MgCdSn2O6 [R3, no. 146] by PBEsol => hole effective mass (harmonic mean over directions) 2.193 m₀
β-NaFeO2-type zinc germanium nitride by PBEsol => hole effective mass (harmonic mean over directions) 0.465 m₀
KLuS2 (potassium lutetium sulfide) [R-3m, no. 166] by revPBE+D3(BJ) => hole effective mass (harmonic mean over directions) 0.509 m₀
In2GaAlO6 [Cm, no. 8], biaxially strained by -1% in the (001) plane by r2SCAN => hole effective mass (harmonic mean over directions) 2.271 m₀, energy difference ΔE with respect to the unstrained lattice 2.043 meV atom⁻¹, average in-plane stress (tensile positive) -2.553 GPa
MgAg2SiS4 [I-4, no. 82] by PBE+D3(BJ) => hole effective mass (harmonic mean over directions) 1.123 m₀
ScBN2 [R3, no. 146], same cell size and shape as AlBN2 by PBE+D3(BJ) => hole effective mass (harmonic mean over directions) 1.216 m₀
Cd2SnGeO6 [R3, no. 146] by AM05 => hole effective mass (harmonic mean over directions) 2.099 m₀
LaSO [Cmce, no. 64], under uniaxial strain of -0.75% in the [100] direction by PBEsol+D3(BJ) (remark: doubtful) => hole effective mass (harmonic mean over directions) 0.909 m₀